## LaPdGaAl2 intermetallic, (100) slab, about 9 Å thick ({100} on the underlying tetragonal axes), with Si for the outermost Al
PBEsol results
average nearest-neighbor distance ⟨dNN⟩: 2.608 angstrom
z_max − z_min of the atomic positions: 6.382 angstrom
nearest-neighbor distance between a substituted site and the rest of the film: 2.448 angstrom

## cesium rubidium palladium selenide (CsRbPdSe2) (No. 44), (010) surface, 11.4 Å film
HSE06 results
average nearest-neighbor distance ⟨dNN⟩: 2.867 angstrom
slab thickness between the outermost nuclei: 10.72 angstrom
shortest interatomic distance: 2.506 angstrom